First-principles data

We ran harmonic phonons in HSE06 (as a correction to r2SCAN's) on MgSb2O6 [P42/mnm] (element: O) and found that its HSE06 rms displacement of O along one axis at 0 K is 0.0517 Å and its HSE06 rms displacement of O along one axis at 298 K is 0.07 Å.